Calculated properties

| Formula | Symmetry | Case | Method | Remark | Result |
|---|---|---|---|---|---|
| H4MnO2Br2 | C2/m | substitutional Te on the Br site, 1 in 8 | DFT-r2SCAN | not the ground state | lattice constant a 7.823 Å; lattice constant b 9.087 Å; lattice constant c 3.865 Å; mean distance from the doped site to its 2 nearest neighbours 2.464 Å; change in volume per atom 1.033 % |
| Mn3FeNi2 | P4/mmm | - | DFT-PBEsol | - | lattice constant a 2.850 Å; lattice constant c 8.431 Å; density 8.194 g/cm³; mean distance to the nearest neighbour 2.449 Å; shortest distance between two atoms 2.428 Å |
| YCuIn | P31m | substitutional Au on the Cu site (next to 3 In and 6 Y), 1 in 9 | DFT-r2SCAN | doubtful: the k-mesh, or the interpolation on it, may be too coarse | lattice constant a 7.542 Å; lattice constant c 3.859 Å |
| Ti3Pt | Pm-3n | Ni substituting for Pt, 1 in 8 | DFT-r2SCAN | - | lattice constant a 5.011 Å; mean distance from the doped site to its 12 nearest neighbours 2.779 Å; change in volume per atom -0.671 % |
| ZrNbCo4 | F-43m | substitutional Sc on the Zr site, 1 in 4 | DFT-r2SCAN | - | lattice constant a 6.849 Å; mean distance from the doped site to its 16 nearest neighbours 2.862 Å; change in volume per atom -0.441 % |
| WB4 | P63/mmc | - | DFT-r2SCAN | - | lattice constant a 2.950 Å; lattice constant c 10.95 Å; density 9.133 g/cm³; mean distance to the nearest neighbour 1.823 Å; shortest distance between two atoms 1.720 Å |
| ordered Mg0.75Cd0.25O | Pmn21 | substitutional Cu on the Cd site, 1 in 4 | DFT-r2SCAN | - | lattice constant a 6.689 Å; lattice constant b 5.786 Å; lattice constant c 5.180 Å; mean distance from the doped site to its 4 nearest neighbours 2.014 Å; change in volume per atom -2.136 % |
| CdCoC2O6 | R-3 | - | DFT-HSE06 | - | lattice constant a 4.798 Å; lattice constant c 15.74 Å |
| B1 ZnO | - | substitutional vanadium on the Zn site, 3.7% V | DFT-r2SCAN | - | lattice constant a 4.271 Å; mean distance from the doped site to its 6 nearest neighbours 2.146 Å; change in volume per atom 0.257 % |
| FeIr4 | C2/m | substitutional Zn on the Fe site, 1 in 6 | DFT-r2SCAN | - | lattice constant a 8.504 Å; lattice constant b 3.836 Å; lattice constant c 6.017 Å; mean distance from the doped site to its 12 nearest neighbours 2.716 Å; change in volume per atom 0.246 % |
| Ca2Rh4InSb3 | C222 | - | DFT-r2SCAN | - | lattice constant a 6.167 Å; lattice constant b 6.171 Å; lattice constant c 11.04 Å |
| La4Ti3O12 | R-3 | substitutional Cd on the Ti site (site 2 of 2), 1 in 6 | DFT-HSE06 | - | lattice constant a 5.594 Å; lattice constant c 26.31 Å; mean distance from the doped site to its 6 nearest neighbours 2.227 Å; change in volume per atom 2.374 % |
| Hf9Se2S16 | R3m | far pair | HSE06+D3 | - | lattice constant a 10.89 Å; lattice constant c 18.26 Å; shortest distance between the two Se atoms 6.089 Å |
| La2Pd3IrSn4 | C222 | - | DFT-r2SCAN | - | lattice constant a 6.452 Å; lattice constant b 6.459 Å; lattice constant c 10.81 Å |
| LaPd6Bi | P4/mmm | - | DFT-r2SCAN | - | lattice constant a 4.172 Å; lattice constant c 8.227 Å |
| CdAt2 | R-3m | - | r²SCAN+D3(BJ) | - | lattice constant a 4.362 Å; lattice constant c 42.57 Å |